Calculated properties

When ZrIr2Cu (space group P4/mmm) is calculated with r2SCAN meta-GGA, the electronic density of states near the Fermi level (within about 0.2 eV) is 0.785 states/eV per atom, the Fermi velocity averaged over the Fermi surface is 3.300 10⁵ m/s, the direction-averaged ωp is 4.598 eV, the ab-plane unscreened plasma frequency is 5.058 eV, the free-carrier plasma energy in the c direction is 3.502 eV and the direction-averaged resistivity scaling figure of merit (ρ0λ) is 10.65 10⁻¹⁶ Ω m².
When PtCu2Al2 (space group P3m1) is calculated with WC, the electronic density of states near the Fermi level (within about 0.2 eV) is 0.320 states/eV per atom.
We ran PBEsol+D3(BJ) on monoclinic As2 B1 In3 N2 (space group Cm) and found that its electronic density of states near the Fermi level (within about 0.2 eV) is 0.118 states/eV per atom.
When hexagonal Cu1 Eu2 P2 Pd1 (space group P6̄m2) (on the lattice of Ca2PdCuP2) is calculated with HSE06 hybrid DFT, the electronic density of states near the Fermi level (within about 0.2 eV) is 0.276 states/eV per atom, the spin polarization around the Fermi energy is 60.99 % and the maximum site-projected spin moment is 6.894 μ_B.